harmonic transition-state theory on RPBE//rev-vdW-DF2 predicts that the reaction MoF5* + BH2* → MoF4* + BH2F* on Mo(110) precovered with 23.2 B per nm² (1.12 nm² cell) (remark: an adsorbed state may be short-lived; a ligand has nearly left the adsorbed molecule; a bond is so stretched that an adsorbate may be little more than its pieces; the barrier may be too low, as DFT didn't follow the whole path; only an estimate, as no saddle converged; further bonds break past the saddle) has a log10 of the site-normalized backward rate constant in s⁻¹ at unit coverages, 300 °C of -8.2.

harmonic transition-state theory on optB88-vdW//rev-vdW-DF2 gives the reaction MoCl* → Mo* + Cl* on Si-terminated tetragonal MoSi2(112) precovered with 7.3 Si per nm² (1.24 nm² cell) (remark: the same calculation in rev-vdW-DF2 missed its lab check on clean surfaces' barriers; the surface itself rearranges; the layer rearranges into a lower form than its reference; the saddle has no imaginary mode on a rigid slab; the layer rearranges into a higher form than its reference, and a lower one may exist; the search may have missed a lower arrangement of the layer; the products may have a lower form, or attract) a log10 of the site-normalized backward rate constant in s⁻¹ at unit coverages, 300 °C of 11.8.

harmonic transition-state theory on RPBE//rev-vdW-DF2 gives the reaction hfac* + CH3CH2OH* → Hhfac* + CH3CH2O* on Rh(111) (Hhfac: hexafluoroacetylacetone (enol), hfac: hexafluoroacetylacetonate) a log10 of the site-normalized backward rate constant in s⁻¹ at unit coverages, 300 °C of 10.2.

harmonic transition-state theory on optB88-vdW//rev-vdW-DF2 gives the reaction Mo(HF)NF* → MoNF* + HF* on Mo/N-terminated β-Mo2N(001) (remark: the same calculation in rev-vdW-DF2 missed its lab check on barriers; a lower minimum than the products' lies just after the saddle; no saddle, as the path falls straight to the products) a log10 of the site-normalized backward rate constant in s⁻¹ at unit coverages, 300 °C of 9.4.